r2SCAN+rVV10 predicts that MgCd2Te3(010) surface in #44 (t_film = 20.6 Å) (remark: doubtful: it includes the strain energy of another functional's geometry) has a surface energy per unit area of 0.37 J m-2. DFT (PBEsol) predicts that the (110) surface of NbCo2Al in P4/mmm (7.8 Å film) has a surface energy per unit area of 2.59 J m-2. vdW-DF-cx gives InBP2(11-20) surface in #160 (t_film = 5.5 Å) a surface energy per unit area of 0.40 J m-2. PET-OMat-S (machine-learned potential) predicts that LaTiGe2(001) surface in #63 (t_film = 6.2 Å) has a surface energy per unit area of 1.17 J m-2. PW91 gives Sn2GeSeTe2(010) surface in #11 (t_film = 4.3 Å) (remark: doubtful: it includes the strain energy of another functional's geometry) a surface energy per unit area of 0.21 J m-2. DFT (PBE) gives ordered Si0.5Ge0.5O2(100) surface in #113 (t_film = 8.7 Å) a surface energy per unit area of 0.84 J m-2. DFT (PBEsol) gives the (001) surface of baddeleyite-type NbNO in P21/c (7.6 Å film) a surface energy per unit area of 1.61 J m-2. DFT (PBE) gives ordered PtGe0.5Si0.5(010) surface in #11 (t_film = 3.7 Å) a surface energy per unit area of 0.86 J m-2.